We ran r²SCAN+rVV10 with HSE06 band edges on a HfNI/MoxW1−xS2 (x = 0.75) van der Waals heterostructure (remark: this method failed a lab check: barrier for holes) and found that its hole barrier from Mo0.75W0.25S2 into HfNI is -0.902 eV.

We ran r²SCAN+rVV10 with HSE06 band edges on a SnSe/WSi2N4 van der Waals heterostructure (remark: this method failed a lab check: barrier for holes) and found that its hole barrier from WSi2N4 into SnSe is -1.09 eV.

When a MoxW1−xTe2 (x = 0.25)/HfNBr van der Waals heterostructure is calculated with r²SCAN+rVV10 with HSE06 band edges (remark: this method failed a lab check: barrier for holes), the hole barrier from HfNBr into Mo0.25W0.75Te2 is -2.23 eV.

We ran r²SCAN+rVV10 with HSE06 band edges on a PtSe2/PtSeTe van der Waals heterostructure (remark: this method failed a lab check: barrier for holes) and found that its hole barrier from PtSeTe into PtSe2 is 0.854 eV.

When a PtSeS/WSe2 van der Waals heterostructure is calculated with r²SCAN+rVV10 with HSE06 band edges (remark: this method failed a lab check: barrier for holes), the hole barrier from WSe2 into PtSeS is 1.36 eV.

We ran r²SCAN+rVV10 with HSE06 band edges on a PtSeTe/MoxW1−xTe2 (x = 0.75) van der Waals heterostructure (remark: this method failed a lab check: barrier for holes) and found that its hole barrier from Mo0.75W0.25Te2 into PtSeTe is -0.227 eV.

We ran r²SCAN+rVV10 with HSE06 band edges on a BN/ZrS3 van der Waals heterostructure (remark: this method failed a lab check: barrier for holes) and found that its hole barrier from ZrS3 into BN is 0.0561 eV.